{"formula": "the gas-phase dissociative electron attachment e⁻ + MnBr(CO)4 → Mn(CO)4⁻ + Br", "xc": "PBE0-D3(BJ)//ωB97X-D3(BJ)", "remark": "not checked against measurements; the double hybrid and the other functionals disagree", "thermochemical threshold energy at 0 K [eV]": 1.07}
{"formula": "amorphous InGaZnO4 surface with an OH density of 6.9 nm⁻²", "case": "reaction HfCl4 → HfCl3* + Cl*, 1.16 nm² slab cell, gas phase at 10 Pa", "xc": "transition-state theory on r2SCAN+rVV10", "remark": "this method missed its lab check on sticking probabilities; a lower path may exist; an unconfirmed saddle; one patch of a glass that a learned potential made; other bonds change too; the slab has a lower form; with estimated vibrations", "log10 of the reverse rate constant in s⁻¹ (250 °C)": -1.1}
{"formula": "amorphous In-Ga oxide (In:Ga = 1:2)", "case": "O atom (bonded to 3 Ga; 1.97 Å from the defect) at interstitial H (charge +1; as a hydroxyl; nearest metals Ga at 2.4 Å, Ga at 2.4 Å, Ga at 2.7 Å, Ga at 2.8 Å and Ga at 3.0 Å)", "xc": "HSE06 on r2SCAN geometries", "remark": "such values missed their lab check; a learned potential made the glass; includes a lasting rearrangement of the glass", "quadrupole coupling C_Q of ¹⁷O [MHz]": 5.69}
{"formula": "Si(100)-(2×1), with one F on each dimer atom", "case": "etch step (*Ge)SiF3 + HF(g) → *GeH + SiF4(g) (HF breaking the last Si-Ge back bond; once the site has reacted with 2 F2; Ge in place of two of the site's Si neighbours), 1.18 nm² cell", "xc": "rev-vdW-DF2//r2SCAN+rVV10", "remark": "not checked against measurements", "adsorption energy before reaction (negative if bound) [eV]": -0.24}
{"formula": "amorphous oxide with a metal composition of In:Ga:Zn = 10:1:1", "case": "O atom (bonded to 3 In; 2.70 Å from the defect) (the higher in coupling of 2 such) at an O vacancy (charge 0; the missing O was bonded to 3 In; nearest metals In at 1.8 Å, In at 2.3 Å, In at 2.3 Å, In at 3.1 Å and In at 3.6 Å)", "xc": "r²SCAN", "remark": "such values missed their lab check; a learned potential made the glass; it may ionize in a larger cell", "quadrupole coupling C_Q of ¹⁷O [MHz]": 6.03, "field-gradient asymmetry η": 0.50}
{"formula": "wurtzite GaN", "case": "defect pair of an Al atom occupying a Ga lattice site and interstitial N (Al_Ga–N_i), charge +2, spin 1/2, about C1 symmetry, nucleus: Al with 4 N at 1.84 to 1.91 Å, part of the defect, 1.91 Å from the atom with the most spin", "xc": "DD-PBE0 on HSE06 geometries", "quadrupole coupling eQVzz/h of ²⁷Al [MHz]": 19.3, "net spin on the atom (in its Voronoi cell) [electrons]": 0.013}
{"formula": "OH-terminated amorphous Al2O3 (7.2 OH nm⁻²)", "case": "surface Al atom (bonded to 5 O, and to O of the adsorbate; 2.0 Å below the adsorbate-free surface's top heavy atom) beside intact adsorbed MeCHO, adsorbate coverage of 0.90 per nm²", "xc": "r2SCAN ΔSCF on r2SCAN+rVV10 geometries", "remark": "one small patch, and a learned potential made the glass; the surface is metastable, as it has a lower form; its calibration, in a metal, may not carry over; at best metastable, as a reacted form is lower", "core-level Al 2p3/2 binding energy (from the vacuum level of the adsorbate-free surface, calibrated to one measured line) [eV]": 79.87}
{"formula": "transition state of the gas-phase protolysis Ru(dmpd)2 + HCl → Ru(dmpd)Cl + Hdmpd", "case": "singlet path, step 2 of 2; Hdmpd: 2,4-dimethyl-1,3-pentadiene, dmpd: 2,4-dimethylpentadienyl", "xc": "ωB97X-D3(BJ)", "H-C distance (bond that the reaction forms) [Å]": 1.13, "H-C Mayer bond order (bond that the reaction forms)": 0.83}
{"formula": "amorphous In-Ga-Zn oxide (In:Ga:Zn = 5:1:3)", "case": "O atom (bonded to 4 Zn; 3.13 Å from the defect) at an O vacancy (charge +2; the missing O was bonded to 2 In and 2 Zn; nearest metals Zn at 2.3 Å, In at 2.6 Å, Zn at 2.8 Å, In at 2.8 Å and Ga at 3.1 Å)", "xc": "r²SCAN", "remark": "such values missed their lab check; a learned potential made the glass; includes a lasting rearrangement of the glass", "quadrupole coupling C_Q of ¹⁷O [MHz]": 1.90, "field-gradient asymmetry η": 0.57}
{"formula": "w-AlN", "case": "Ge atom occupying a N lattice site (Ge_N), total magnetic moment 1 μB for q = +4 and 2 μB for q = +3", "xc": "DD-r2SCAN", "remark": "one charge is never the lowest (negative U); an unsure charge correction", "transition level above valence band (+4/+3) [eV]": 1.12, "transition level below conduction band (+4/+3) [eV]": 5.53}
{"formula": "EtOH adsorbed on bare bixbyite Y2O3(111)", "case": "coverage 0.52 per nm², intact", "xc": "r2SCAN+rVV10", "remark": "at best metastable, as a reacted form is lower in r2SCAN+rVV10", "net Bader charge on the adsorbate [e]": -0.07, "vacuum level shift on adsorption [eV]": -0.16}
{"formula": "SiCl3N(C(CH3)(NCH(CH3)2))(CH(CH3)2)* → iPr-amd* + SiCl3* on the Co/Si-terminated CoSi(100) surface", "case": "iPr-amd: N,N'-diisopropylacetamidinate", "xc": "rev-vdW-DF2", "remark": "this method missed its lab check; only an estimate, as no saddle converged; further bonds break past the saddle", "energy of the transition state relative to the gas-phase reactant [eV]": -0.20}
{"formula": "gas-phase dissociative electron attachment e⁻ + Mo(NtBu)2(NH2)2 → Mo(NtBu)2(NH2) + NH2⁻", "xc": "ωB97M-V//ωB97X-D3(BJ)", "remark": "not checked against measurements", "thermochemical threshold energy at 0 K [eV]": 2.88}
{"formula": "N_O defect in a-In-Zn-O (In/Zn = 1/1)", "case": "O site, pre-defect bonds 1.86/1.88 Å to Zn and 2.07 Å to In, E_F = E_C, vs. ½N2 and ½O2", "xc": "r²SCAN", "remark": "a learned potential made the glass; not checked against measurements, and a related check on crystals missed; a single hole may be bound too weakly; one site in one model", "formation energy (charge 0) [eV]": 4.21}
{"formula": "surface step RuHCl(CO)3* + H* ⟶ RuCl(CO)3* + H2* on RuAl(100) terminated by Al", "xc": "harmonic transition-state theory on r2SCAN+rVV10//rev-vdW-DF2", "remark": "the same calculation in rev-vdW-DF2 missed its lab check on barriers", "log10 of the forward rate constant in s⁻¹ (200 °C, per site at unit coverages)": 2.9, "log10 of the forward rate constant in s⁻¹ (300 °C, per site at unit coverages)": 4.6, "log10 of the forward rate constant in s⁻¹ (400 °C, per site at unit coverages)": 5.7, "log10 of the backward rate constant in s⁻¹ (300 °C, per site at unit coverages)": 3.1}
{"formula": "reaction Si(CH3)(OSiH3)3 + H2O → Si(OH)(CH3)(OSiH3)2 + SiH3(OH) in aqueous solution", "case": "1 M in pure H2O, no dissociation, no explicit solvent waters", "xc": "ωB97M-V/C-PCM//B3LYP-D4", "remark": "checked against only a few measurements", "Gibbs energy of reaction at 25 °C [kJ/mol]": 5.9}